DFT results

r2SCAN + spin-orbit coupling gives HgCdSe2 (Pmn21) (remark: The undoped crystal's own electrons and holes change the coefficient by 10 μV/K or more up to 10¹⁸ per cm³ at 300 K, up to 10¹⁹ at 600 K and up to 10²⁰ at 900 K, and the second set's often at heavier doping and lower temperature too. Those values, of which some even have their sign reversed, hang on the gap, and on giving electrons and holes the same relaxation time. r2SCAN usually makes a gap too narrow. HSE06 gives these bands a gap of 0.56 eV) a S (undoped, 300 K) of -178 uV/K, a S (undoped, 600 K) of -121 uV/K and a S (undoped, 900 K) of -105 uV/K.

r2SCAN+U+rVV10 gives orthorhombic Tl2MnF5·H2O (Cmcm) a phonon free energy Fph(50 K) of 90 meV atom⁻¹, a phonon free energy Fph(100 K) of 86 meV atom⁻¹, a phonon free energy Fph(200 K) of 68 meV atom⁻¹, a phonon free energy Fph(298 K) of 43 meV atom⁻¹, a phonon free energy Fph(600 K) of -72 meV atom⁻¹ and a phonon free energy Fph(1000 K) of -277 meV atom⁻¹.

r2SCAN meta-GGA predicts that monoclinic CsCrP2S7 (C2) has a mean Cs on-site force constant of 20 N/m, a mean Cr on-site force constant of 186 N/m, a mean P on-site force constant of 369 N/m and a mean S on-site force constant of 157 N/m.

r2SCAN meta-GGA predicts that henmilite (Ca2Cu[B(OH)4]2(OH)4) (P-1) (remark: has imaginary modes) has a most imaginary phonon frequency of -306 cm-1, a highest phonon frequency ω_max of 3806 cm-1 and a maximum longitudinal phonon frequency at the Gamma point of 3806 cm-1.

r2SCAN meta-GGA gives orthorhombic Nd2Cu2Cd (Cmmm) a highest phonon frequency ω_max of 187 cm-1, a mean vibrational frequency of 100 cm-1, a Debye characteristic temperature from the first moment of the phonon spectrum of 193 K, a widest phononic band gap of 6 cm-1, a zero-point vibrational energy of 18.7 meV atom⁻¹ and an isochoric specific heat capacity (298 K) of 0.231 J g⁻¹ K⁻¹.

r2SCAN meta-GGA gives monoclinic BaPt2P3 (P2_1/c) a mean Ba on-site force constant of 52 N/m, a mean Pt on-site force constant of 216 N/m and a mean P on-site force constant of 229 N/m.

r2SCAN + spin-orbit coupling gives monoclinic AgRh(SO4)2 (C2/m) a ratio of electrical conductivity to relaxation time along the highest-conductivity axis at 900 K without doping of 0.0024 ×10¹⁸ per Ω m s, an undoped electrical conductivity over relaxation time along the second principal axis at 900 K of 0.00057 ×10¹⁸ per Ω m s and an undoped σ/τ along the least conducting axis at 900 K of 0.00016 ×10¹⁸ per Ω m s.

r2SCAN+rVV10 and r2SCAN predicts that La3AlTe6 (Cmc21) (remark: signs depend on the cell's orientation) has a piezoelectric constant e15 of 0.02 C m⁻², a piezoelectric constant e24 of -0.03 C m⁻², a piezoelectric constant e31 of -0.05 C m⁻², a piezoelectric constant e32 of -0.09 C m⁻² and a piezoelectric constant e33 of -0.01 C m⁻².

r2SCAN meta-GGA gives cubic Zr6Ni16Ge7 (Fm-3m) (remark: without LO-TO splitting) a highest-frequency Γ mode without LO–TO splitting of 311 cm-1.

r2SCAN+rVV10 predicts that monoclinic MoO(P2O7) (C2/m) has a phonon free energy Fph(50 K) of 96 meV atom⁻¹, a phonon free energy Fph(100 K) of 95 meV atom⁻¹, a phonon free energy Fph(200 K) of 87 meV atom⁻¹, a phonon free energy Fph(298 K) of 74 meV atom⁻¹, a phonon free energy Fph(600 K) of 4 meV atom⁻¹ and a phonon free energy Fph(1000 K) of -141 meV atom⁻¹.

HSE06 + spin-orbit coupling predicts that electrons in the conduction band of triclinic Sr(HSeO3)2 (P-1) has an absolute Seebeck coefficient S(T = 900 K) at doping level N = 1e+18 cm⁻³ of -824 uV/K, an absolute Seebeck coefficient S(T = 900 K) at doping level N = 1e+19 cm⁻³ of -626 uV/K, an absolute Seebeck coefficient S(T = 900 K) at doping level N = 1e+20 cm⁻³ of -428 uV/K and an absolute Seebeck coefficient S(T = 900 K) at doping level N = 1e+21 cm⁻³ of -230 uV/K.

GGA-PBEsol predicts that hexagonal Fe6Ge2B (P-62m) has an electrical resistivity at 300 K of 23.0 uOhm cm.